As in place of one Nb atom 1.2 Å below the Si-terminated NbSi2(10-12) surface (As relaxes off the site) was studied in rev-vdW-DF2 (remark: metastable, as a structure with a displaced host atom lies lower), where its signed vertical distance of As above the clean slab's top atoms equals -0.13 Å, its shift of As from its lattice site equals 1.52 Å, its r(As–nearest Si) equals 2.44 Å, its r(As–nearest Nb) equals 2.75 Å, its Bader charge of the arsenic atom equals -0.40 e and its maximum relaxation distance of any host atom equals 0.91 Å.
Within rev-vdW-DF2, a single As-for-Ti substitution 0.6 Å deep in the Si/Ti-terminated C54-TiSi₂(131) slab (lattice constants ordered a < b < c, arsenic displaced from the site upon relaxation) (remark: metastable, as the impurity lies lower away from the site) is found to have a signed vertical distance of As above the clean slab's top atoms of 1.22 Å, a shift of As from its lattice site of 2.00 Å, a r(As–nearest Si) of 2.43 Å, a r(As–nearest Ti) of 2.60 Å, a Bader charge of the arsenic atom of -0.54 e and a maximum relaxation distance of any host atom of 0.42 Å.
Within rev-vdW-DF2, a substitutional As impurity at a lattice site 1.8 Å beneath the (100) surface of Cu is found to have a signed vertical distance of As above the clean slab's top atoms of -1.71 Å, a shift of As from its lattice site of 0.04 Å, a r(As–nearest Cu) of 2.58 Å, a Bader charge of the arsenic atom of -0.21 e and a maximum relaxation distance of any host atom of 0.10 Å.
As in place of one Ni atom 4.4 Å below the Ni-terminated δ-Ni2Si(100) surface (axes b < a < c) was studied in rev-vdW-DF2, where its signed vertical distance of As above the clean slab's top atoms equals -4.20 Å, its shift of As from its lattice site equals 0.31 Å, its r(As–nearest Ni) equals 2.39 Å, its r(As–nearest Si) equals 2.60 Å, its Bader charge of the arsenic atom equals -0.13 e and its maximum relaxation distance of any host atom equals 0.40 Å.
the As_Co defect 0.7 Å beneath the Si-terminated (111) surface of CoSi₂ (structural relaxation displaces arsenic from the site) was studied in rev-vdW-DF2, where its signed vertical distance of As above the clean slab's top atoms equals 1.30 Å, its shift of As from its lattice site equals 1.99 Å, its r(As–nearest Si) equals 2.49 Å, its Bader charge of the arsenic atom equals -0.42 e and its maximum relaxation distance of any host atom equals 0.05 Å.
Within rev-vdW-DF2, one As atom filling a single Al vacancy 4.2 Å beneath the Al/Ru-terminated (110) facet of RuAl is found to have a signed vertical distance of As above the clean slab's top atoms of -4.22 Å, a shift of As from its lattice site of 0.01 Å, a r(As–nearest Ru) of 2.53 Å, a r(As–nearest Al) of 3.05 Å, a Bader charge of the arsenic atom of 0.01 e and a maximum relaxation distance of any host atom of 0.08 Å.
Mo(111) with one top-layer Mo atom replaced by As was studied in rev-vdW-DF2, where its signed vertical distance of As above the clean slab's top atoms equals 0.14 Å, its shift of As from its lattice site equals 0.14 Å, its r(As–nearest Mo) equals 2.64 Å, its Bader charge of the arsenic atom equals -0.63 e and its maximum relaxation distance of any host atom equals 0.06 Å.